DFT results

Task: estimate the HSE06 hybrid DFT result for AuPt2Zn (space group P4/mmm, #123).
Answer: near-Fermi-level density of states (DOS, window half-width ≈ 0.2 eV) 0.471 states/eV per atom, mean Fermi velocity ⟨vF⟩ 6.102 10⁵ m/s, arithmetic mean of the Voigt and Reuss shear moduli 56.22 GPa, Hill-averaged Young's modulus 153.8 GPa, single-crystal elastic constant C11 235.7 GPa and single-crystal elastic constant C12 175.0 GPa

Q: What does optPBE-vdW give for Au3RhTi4 (space group I4/mmm, #139)?
A: The near-Fermi-level density of states (DOS, window half-width ≈ 0.2 eV) is 1.210 states/eV per atom.

Task: estimate the DFT-LDA result for ordered YGa0.5Al0.5 (space group Fm-3m, #225).
Answer: near-Fermi-level density of states (DOS, window half-width ≈ 0.2 eV) 0.372 states/eV per atom and mean Fermi velocity ⟨vF⟩ 4.439 10⁵ m/s

Task: estimate the HSEsol result for ordered W0.75Mo0.25 (space group Pm-3n, #223).
Answer: near-Fermi-level density of states (DOS, window half-width ≈ 0.2 eV) 0.192 states/eV per atom

Q: What does r2SCAN meta-GGA give for AlPt2SiZn4 (space group P-6m2, #187)?
A: The near-Fermi-level density of states (DOS, window half-width ≈ 0.2 eV) is 0.140 states/eV per atom.

Task: estimate the HSE06 hybrid DFT result for ScNiSn (space group F-43m).
Answer: near-Fermi-level density of states (DOS, window half-width ≈ 0.2 eV) 0.749 states/eV per atom, mean Fermi velocity ⟨vF⟩ 4.131 10⁵ m/s, arithmetic mean of the Voigt and Reuss shear moduli 42.05 GPa, Hill-averaged Young's modulus 111.1 GPa, single-crystal elastic constant C11 184.9 GPa and single-crystal elastic constant C12 62.49 GPa

Task: estimate the vdW-DF-C09 result for MgHfNi4 (space group F-43m).
Answer: near-Fermi-level density of states (DOS, window half-width ≈ 0.2 eV) 0.687 states/eV per atom

Q: What does HSE06 hybrid DFT give for AlW (space group Fd-3m, #227)?
A: The near-Fermi-level density of states (DOS, window half-width ≈ 0.2 eV) is 0.144 states/eV per atom.

Q: What does optB88-vdW give for Ta2MoW3 (space group Cmmm)?
A: The near-Fermi-level density of states (DOS, window half-width ≈ 0.2 eV) is 0.502 states/eV per atom.

Task: estimate the HSE06 hybrid DFT result for Zr3PtNi2Zn3 (space group P-62m).
Answer: near-Fermi-level density of states (DOS, window half-width ≈ 0.2 eV) 0.520 states/eV per atom

Task: estimate the HSE06 hybrid DFT result for In3SbSe2 (space group I4/mmm, #139) (+2.4% axial strain along [110] at fixed cross-section).
Answer: near-Fermi-level density of states (DOS, window half-width ≈ 0.2 eV) 0.271 states/eV per atom, strain energy 3.817 meV/atom and uniaxial normal stress (compression negative) 2.096 GPa

Task: estimate the GGA-PBEsol result for NbW (space group P2_1/m, #11) (fixed TaNb cell).
Answer: near-Fermi-level density of states (DOS, window half-width ≈ 0.2 eV) 0.760 states/eV per atom, mean Fermi velocity ⟨vF⟩ 5.541 10⁵ m/s, ħω_p (directional average) 7.230 eV and direction-averaged ρλ 7.355 10⁻¹⁶ Ω m²

Task: estimate the BEEF-vdW result for ordered RhSn1.5Si0.5 (space group Fmm2, #42).
Answer: near-Fermi-level density of states (DOS, window half-width ≈ 0.2 eV) 0.420 states/eV per atom

Q: What does r2SCAN meta-GGA give for AgAlCu2 (space group P4/mmm, #123)?
A: The near-Fermi-level density of states (DOS, window half-width ≈ 0.2 eV) is 0.268 states/eV per atom, the mean Fermi velocity ⟨vF⟩ is 11.25 10⁵ m/s, the ħω_p (directional average) is 8.744 eV, the Drude plasma frequency for light polarized in the basal plane is 8.652 eV, the intraband plasma frequency ωp (E ∥ c) is 8.923 eV and the direction-averaged ρλ is 7.845 10⁻¹⁶ Ω m².

Q: What does LDA+SOC give for Co4ScTi (space group F-43m, #216)?
A: The near-Fermi-level density of states (DOS, window half-width ≈ 0.2 eV) is 1.111 states/eV per atom.

Task: estimate the GGA-PBEsol result for InLu2Zr (space group P4/mmm, #123) (fixed Sc2ZrIn cell).
Answer: near-Fermi-level density of states (DOS, window half-width ≈ 0.2 eV) 0.946 states/eV per atom